First-principles data

## rhombohedral perovskite AlLaO3, Ge-for-La substitution (Ge_La), Δμi = 0 for all elements, relative to the elemental phases
rev-vdW-DF2 with HSE06 band edges results
remark: not checked against measurements
defect formation energy at mid-gap: 7.02 eV
stable charge state q at midgap EF: -1 e